Crystal; Case; Method; Remark; Electric quadrupole coupling constant C_Q of the O-17 nucleus [MHz]
amorphous In-Ga-Zn oxide (In:Ga:Zn = 5:1:3); O atom (bonded to 1 In, 1 Ga and 2 Zn at 1.88 to 2.48 Å), defect-free, quenched sample 4; r2SCAN with semicore states; "such values missed their lab check; a learned potential made the glass"; -1.47